We ran PBE on trigonal AgCuIn [P3m1, no. 156] and found that its heat of formation is 0.08 eV per atom.